Simulation summary

1. CuAgCoBr4 in I-4: DFT-PBEsol largest atomic spin magnetic moment 2.281 μ_B
2. hexagonal aluminium diboride in P6/mmm, +0.5% [0001] uniaxial strain: DFT-PBEsol volume 8.5 Å³ per atom
3. orthorhombic LiSe in Cmce: DFT-r2SCAN (remark: doubtful: it relaxed to a cell whose proportions differ from the given one's by over 8%) lowest optical phonon frequency at Γ (imaginary shown as negative) -59.29 cm^-1, average ε_∞ 6.040, long-wavelength refractive index n_∞ averaged over polarisation directions 2.458
4. Na2AgI3 in Immm: SevenNet-l3i5+D3(BJ) (machine-learned potential) compression modulus 25 GPa